When the etch step Cl2(g) → Cl (on the site's neighbour Si) + Cl (on the site's own Si), with the surface's Si-Si parted (the first reaction of Cl2 near the Si-O back bond of (*O)(*Si)(*SiCl)SiCl; O inserted in one of its back bonds) on (2×1) Si(100) with one chlorine atom chemisorbed on each atom of the surface dimers (A$_{cell}$ = 1.18 nm²) is calculated with RPBE//r2SCAN+rVV10 (remark: not checked against measurements), the reactant adsorption energy (negative if bound) is 0.12 eV and the reaction energy from separated reactants to product is -0.78 eV.

When the reaction O-H* + SiMe3(NMe2) → O-SiMe3* + HNMe2 (first ligand exchange) on dried amorphous SiO2, with strained, exposed Si and 1.4 free OH per nm² (in-plane supercell area 1.45 nm²) is calculated with ωB97M-V//r2SCAN+rVV10 (remark: not checked against measurements; a more strongly bound state lies off this path; one patch of a glass that a learned potential made), the adsorption energy before reaction (negative if bound) is -1.02 eV.

When the etch step Cl(g) → Cl (on its neighbour Si), with the surface's Ge-Si parted (the first reaction of Cl• near the Ge-Si dimer bond of (*Si)2(*SiCl)GeCl) on Cl-terminated Si$_{0.5}$Ge$_{0.5}$(100)-(2×1) surface with one Cl per dimer atom (initial first coordination shell of one Si: Cl at 2.04 Å and Ge at 2.38, 2.39, 2.46 Å, in-plane cell area 1.22 nm²) is calculated with HSE06-D3(BJ)//r2SCAN+rVV10 (remark: not checked against measurements; one random arrangement of the alloy; without the halogen atom's spin-orbit coupling), the adsorption energy before reaction (negative if bound) is -0.20 eV.

We ran r2SCAN+rVV10 on the reaction Ge-H* + MoO2Cl2 → Ge-Cl* + MoHO2Cl (ligand's swap with surface hydrogen) on dimerized Ge(100)-(2×1), θ(H) = 1 ML, one H on every dimer atom (in-plane supercell area 1.28 nm²) (remark: not checked against measurements) and found that its adsorption energy before reaction (negative if bound) is -0.47 eV, its reaction energy with both reactants and products at infinite separation is 0.69 eV, its energy of the adsorbed products relative to the separated reactants, before desorption is 0.18 eV and its desorption energy of the gaseous product is 0.51 eV.

When the reaction NH3(g) → NH2* + H* (dissociative adsorption) at two neighbouring top atoms (bare Si and bare Si) on otherwise H-covered 4H-SiC(0001) (0.98 nm² cell) is calculated with r2SCAN+rVV10 (remark: not checked against measurements; its electronic state is in doubt), the adsorption energy before reaction (negative if bound) is -1.76 eV and the reaction energy relative to the separated reactants is -3.69 eV.

We ran RPBE//r2SCAN+rVV10 on the reaction O-H* + Hf(MeCp)2Me(OMe) → O-Hf(MeCp)Me(OMe)* + MeCpH (first ligand exchange) on hydroxylated monoclinic HfO$_2$($\bar{1}$11) surface with terminal and bridging OH densities of 2.3 and 2.3 nm⁻², respectively (in-plane supercell area 1.31 nm²) (remark: not checked against measurements) and found that its adsorption energy before reaction (negative if bound) is 1.45 eV, its reaction energy with both reactants and products at infinite separation is -0.25 eV, its reaction energy at the most stable site found, from separated reactants to separated products is -0.69 eV, its energy of the adsorbed products relative to the separated reactants, before desorption is -0.05 eV and its desorption energy of the gaseous product is -0.20 eV.

When the etch step F2(g) → F (on a further H) + F (on a further N), with the surface's N-H parted, which frees HF (the first reaction of F2 near the Si-N back bond of (*N)3SiF) on amorphous Si3N4 with 4.3 F and 4.3 NH per nm² (at a site with one N that starts bonded to Si at 1.74, Si at 1.77 and Si at 1.79 Å, 1.16 nm² cell) is calculated with rev-vdW-DF2//r2SCAN+rVV10 (remark: not checked against measurements; one patch of a glass that a learned potential made; one site of one small amorphous model; the surface is metastable, as it has a lower form), the reactant adsorption energy (negative if bound) is -0.37 eV.